Simulation summary

crystal, symmetry, system, functional, result
Hf1 Pd3(0001), No. 166, 4.6-Å-thick slab, DFT (LDA), density of states within about 0.2 eV of the Fermi energy 0.595 states/eV per atom
Ir2 Mn1 Te6, No. 12, -, hybrid DFT (HSE06), density of states within about 0.2 eV of the Fermi energy 0.339 states/eV per atom; DOS spin polarization near EF 17.43 %; maximum local spin moment 4.160 μ_B
Ga1 Mg1 Sc1(10-10), No. 189, 12.0-Å-thick slab, r²SCAN+D3(BJ)-ATM, density of states within about 0.2 eV of the Fermi energy 0.624 states/eV per atom
Pd1 Sc1 Y1(0 0 1), No. 62, 16.6-Å-thick slab, DFT (r2SCAN), density of states within about 0.2 eV of the Fermi energy 1.144 states/eV per atom